{"compound": "Mg-Rh-Zn compound Mg3RhZn8", "space_group": "Cm", "system": "neutral zinc vacancy (site 3 of 4), calculated in a cell of 36 atoms", "method": "DFT-HSE06", "remark": "doubtful: a label or description may not fit the structure that was computed", "density of electronic states g(E) within roughly 0.4 eV on either side of the Fermi level [states/eV per atom]": 0.217}
{"compound": "TlMnAsI6", "space_group": "P312", "method": "DFT-r2SCAN", "maximum spin magnetic moment on a single atom [Bohr magnetons]": 4.618}
{"compound": "F3 H1 N4 Zn8", "space_group": "C222", "method": "DFT-HSE06", "calculated E_gap [eV]": 2.54}
{"compound": "Y-Sc-Al compound YSc2Al", "space_group": "P4mm", "system": "(110) facet, 4.7 Å thin film", "method": "DFT (LDA)", "electron work function [eV]": 2.73}